First-principles data

When the rutile phase of TiO₂ ((110) film strained 25% of the way to the lattice of MoO2, space group Imma) is calculated with r2SCAN+rVV10 (remark: not checked against measurements), the strain energy relative to the stress-free cell is 12.0 meV per formula unit, the mean in-plane stress (positive if tensile) is -0.9 GPa, the strain imposed on the film's plane through the basal lattice constant (positive if tensile) is 1.44 % and the strain imposed on the film's plane through lattice constant c (positive if tensile) is -1.44 %.
When an O atom (bonded to 1 Ga and 2 Zn; 2.60 Å from the defect) at interstitial H (charge -1; as H on metal; nearest metals In at 1.7 Å, Zn at 1.9 Å, Ga at 2.3 Å, Ga at 2.9 Å and In at 3.3 Å) in a-In–Ga–Zn–O with cation ratio In:Ga:Zn = 1:3:2 is calculated with HSE06 on r2SCAN geometries (remark: such values missed their lab check; a learned potential made the glass; usually not the lowest form at this charge), the quadrupole coupling C_Q of ¹⁷O is 4.08 MHz.
We ran transition-state theory on rev-vdW-DF2//r2SCAN+rVV10 on the reaction O-H* + Hf(OtBu)4 → O-Hf(OtBu)3* + tBuOH (Hf(OtBu)4 = tetrakis(tert-butoxo)hafnium) on amorphous MoO₃, OH coverage 4.1 nm⁻² (native MoOx model) (surface cell area 1.46 nm², p = 10 Pa) (remark: this method missed its lab check on sticking probabilities; a structure isn't fully relaxed; an upper limit; no saddle was found; one patch of a glass that a learned potential made; with estimated vibrations) and found that its log10 of the net rate per site in s⁻¹, ignoring competing reactions (150 °C) is 4.1, its log10 of the net rate per site in s⁻¹, ignoring competing reactions (250 °C) is 4.0, its log10 of the net rate per site in s⁻¹, ignoring competing reactions (350 °C) is 3.8 and its log10 of the net rate per site in s⁻¹, ignoring competing reactions (450 °C) is 3.0.
When an O atom (bonded to 3 In and 1 Zn at 2.00 to 2.33 Å) in amorphous In-Ga-Zn oxide (In:Ga:Zn = 3:1:2) (defect-free, quenched sample 3) is calculated with r2SCAN with semicore states (remark: such values missed their lab check; a learned potential made the glass), the quadrupole coupling C_Q of ¹⁷O is -2.09 MHz.